First-principles data

According to r2SCAN, CaGeF<sub>6</sub> (P312, no. 149) has a Ge–F nearest-neighbor distance of 1.80 Å and a Ca–F nearest-neighbor distance of 2.27 Å. According to r2SCAN, Rb<sub>2</sub>AgHg (P2<sub>1</sub>/m, no. 11) has an Ag–Hg nearest-neighbor distance of 2.87 Å and a Rb–Ag nearest-neighbor distance of 3.65 Å. At the r2SCAN level, Gd(HSO<sub>4</sub>)<sub>3</sub> (P6<sub>3</sub>, no. 173) shows a H–O nearest-neighbor distance of 0.98 Å, a S–O nearest-neighbor distance of 1.44 Å and a Gd–O nearest-neighbor distance of 2.38 Å. At the r2SCAN+rVV10 level, RbCeZnTe3 (Cmcm) shows a Zn–Te nearest-neighbor distance of 2.64 Å, a Ce–Te nearest-neighbor distance of 3.17 Å and a Rb–Te nearest-neighbor distance of 3.65 Å. At the r2SCAN+rVV10 level, FrNaS (P4/nmm) shows a Na–S nearest-neighbor distance of 2.82 Å and a Fr–S nearest-neighbor distance of 3.64 Å. According to r2SCAN, La<sub>2</sub>NiSn<sub>3</sub> (Pmm2, no. 25) has a Ni–Sn nearest-neighbor distance of 2.48 Å, a Sn–Sn nearest-neighbor distance of 2.83 Å, a La–Ni nearest-neighbor distance of 3.21 Å and a La–Sn nearest-neighbor distance of 3.28 Å. At the r2SCAN+rVV10 level, K3CeBi3S8 (R-3m) shows a Ce–S nearest-neighbor distance of 2.74 Å, a Bi–S nearest-neighbor distance of 2.83 Å and a K–S nearest-neighbor distance of 3.17 Å. According to r2SCAN, LiLa<sub>3</sub>SnS<sub>7</sub> (P6<sub>3</sub>, no. 173) has a Sn–S nearest-neighbor distance of 2.35 Å, a Li–S nearest-neighbor distance of 2.60 Å and a La–S nearest-neighbor distance of 2.85 Å. At the r2SCAN level, Ca<sub>4</sub>AuSn<sub>3</sub> (P4/mmm, no. 123) shows a Ca–Au nearest-neighbor distance of 3.11 Å and a Ca–Sn nearest-neighbor distance of 3.33 Å. According to r2SCAN, SrSc<sub>4</sub>Pt<sub>5</sub> (P4/mmm, no. 123) has a Sc–Pt nearest-neighbor distance of 2.74 Å and a Sr–Pt nearest-neighbor distance of 3.28 Å. According to r2SCAN, Ta5Ga3 (I4/mcm) has a Ga–Ga nearest-neighbor distance of 2.55 Å, a Ta–Ta nearest-neighbor distance of 2.55 Å and a Ta–Ga nearest-neighbor distance of 2.71 Å. At the r2SCAN+rVV10 level, Tl<sub>3</sub>U<sub>3</sub>HfS<sub>8</sub> (R-3m, no. 166) shows a Hf–S nearest-neighbor distance of 2.58 Å, a U–S nearest-neighbor distance of 2.78 Å and a Tl–S nearest-neighbor distance of 3.18 Å.